First-principles data

## Ru3CuGa4 in Pmmm
r2SCAN results
plasma frequency: 4.31 eV
rms Fermi velocity: 6.58 ×10⁵ m/s
resistivity times mean free path: 18.6 ×10⁻¹⁶ Ω m²
lowest plasma frequency: 3.50 eV
highest plasma frequency: 4.90 eV
resistivity times mean free path along best axis: 14.8 ×10⁻¹⁶ Ω m²